DFT results

Ti3InN2 [P63/mmc], neutral Ti vacancy (3-fold site), 48-atom cell, from the pure elements by PBEsol => E_f 2.8 eV
Hf2RuSi2 [C2/m, no. 12], Va_Ru× center, 30-atom supercell, elemental reference states by r2SCAN+SOC (remark: doubtful: it includes the strain energy of another functional's geometry) => E_f 2.3 eV
CrB-type ScGa by LDA (remark: doubtful: it includes the strain energy of another functional's geometry) => heat of formation -0.7 eV per atom
Cd2Zn2STe3 [Pm, no. 6], Te_Cd× center (next to 1 S and 3 Te), simulation box of 32 atoms by HSE06 => calculated max. energy gap near E_F 0.713 eV, calculated occupied-unoccupied gap 0.086 eV